DFT results

With DFT (r2SCAN), we obtain for Hf2ON2 [P1] an electron density-of-states effective mass of 0.69 m0, an effective density of states in the conduction band at 300 K of 1.4e+19 cm^-3, a gap to the next-higher conduction band of 0.57 eV, a valence-band hole effective mass of 2.7 m0, a density of states effective mass of holes of 5.5 m0 and a N<sub>v</sub> at 300 K of 3.2e+20 cm^-3.
With DFT (r2SCAN), we obtain for V<sub>4</sub>Cr<sub>3</sub>Rh intermetallic [No. 123] a μ_0M_s of 0.069 T and a Fermi-level spin polarization of -58 %.
With DFT (r2SCAN), we obtain for neodymium nickel gallium selenide (Nd<sub>3</sub>NiGaSe<sub>7</sub>) [No. 173] a Se 4p orbital occupancy per atom of 4.6 and a Se 4p-band center vs. VBM (occupied states) of -2.26 eV.
Calculations on Zr2BiSb [P63/mmc] with r2SCAN+rVV10 yield an atomic volume of 25.5 Å³ per atom.